Computed values

r²SCAN run on Sn2GaTi5 [#140] finished: Fermi-level DOS projected onto Ti 3d orbitals (per eV per Ti atom) = 1.23, Fermi-level DOS projected onto Ga 4s orbitals (per eV per Ga atom) = 0.006, Fermi-level DOS projected onto Ga 4p orbitals (per eV per Ga atom) = 0.18, Fermi-level DOS projected onto Sn 5s orbitals (per eV per Sn atom) = 0.017, Fermi-level DOS projected onto Sn 5p orbitals (per eV per Sn atom) = 0.15
r²SCAN run on InPd2Er2 [#127] finished: Er 5d PDOS per atom integrated over occupied states = 2.0, occupied Er 5d band center relative to the Fermi level = -2.54 eV, Pd 4d PDOS per atom integrated over occupied states = 9.3, occupied Pd 4d band center relative to the Fermi level = -3.50 eV, In 5s PDOS per atom integrated over occupied states = 1.2, occupied In 5s band center relative to the Fermi level = -5.71 eV
r²SCAN run on Co2YGe4 [#62] finished: plasma energy = 2.80 eV, RMS Fermi velocity = 3.96 ×10⁵ m/s, product of electrical resistivity ρ and carrier mean free path λ = 26.4 ×10⁻¹⁶ Ω m², min. plasma freq. = 1.28 eV, plasma frequency along the direction where it is highest = 4.13 eV, ρ0λ along the best axis = 12.7 ×10⁻¹⁶ Ω m²
r²SCAN run on CuCaSbSe3 [#11] finished: Cu 3d PDOS per atom integrated over occupied states = 9.8, VBM-referenced center of mass of the occupied Cu 3d partial DOS = -2.09 eV, Sb 5s PDOS per atom integrated over occupied states = 2.0, VBM-referenced center of mass of the occupied Sb 5s partial DOS = -8.77 eV, Sb 5p PDOS per atom integrated over occupied states = 2.4, Se 4p PDOS per atom integrated over occupied states = 4.9